Computed values

When SrY4Ga5 [Cmcm] is calculated with r2SCAN+rVV10, the volume per atom is 24.9 Å^3/atom.
When elpasolite Cs2NaLuCl6 [Fm-3m] is calculated with r2SCAN+rVV10, the bulk modulus K is 25 GPa.
We ran HSE on Cs2CdSiO4 [I-4] and found that its volume per atom is 18.8 Å^3/atom.
We ran HSE on TlAg3CdTiO6 [P-6c2] and found that its computed band gap is 1.98 eV.
We ran HSE on stannite-type Cu2ZnSnS4 and found that its computed direct gap Eg^dir is 1.26 eV, its computed fundamental gap including spin–orbit effects is 1.25 eV, its crystal density is 4.52 g/cc and its signed distance to the hull of all other phases (positive above) is -15 meV per atom. In experiments on it, the density is 4.54 g/cm³ (kesterite, powder, measured density, not X-ray, direct density measurement).
When SnP4O11 [C2/m] is calculated with r2SCAN+rVV10, the formation energy is -2.14 eV per atom.
We ran r2SCAN+rVV10 on a (102) slab of Zr2S [Pnma] and found that its workfunction is 3.44 eV.
We ran r2SCAN+rVV10 on MgZn3O4 [Pmn21] and found that its shear elastic modulus is 42 GPa and its Young modulus is 116 GPa.
When a (114) slab of ZrAl3-type MnPd3 is calculated with RPBE (remark: on (114), C next to Pd, O to Mn and Pd), the final-state energy EFS for CO2 dissociation (adjacent fragments, RPBE) is 0.24 eV.
We ran PBE0 on K2NiF4-type Ca2SiO4 [I4/mmm] and found that its computed band gap is 6.90 eV.
When Ti2W7N10 [Pm] is calculated with r²SCAN, the shear elastic modulus is 216 GPa and the Young modulus is 535 GPa.
We ran r²SCAN on BaAu2O4 [I4_1/a] and found that its r2SCAN electronic dielectric constant is 5.84.
We ran r²SCAN on Co5Ge [C2/m] and found that its crystal density is 9.13 g/cc, its crystal binding energy relative to isolated atoms is 4.56 eV per atom and its DOS at EF is 0.708 per eV per atom.
We ran r²SCAN on MgAl2N2 [R-3m] and found that its formation energy is -1.10 eV per atom.
We ran r²SCAN on a (130) slab of ZnBeAlPN4 [P2_1/c] and found that its surface energy per unit area is 1.81 J m-2.
When Bi2CrVO8 [I-4] is calculated with r2SCAN+U, the formation energy is -1.84 eV per atom.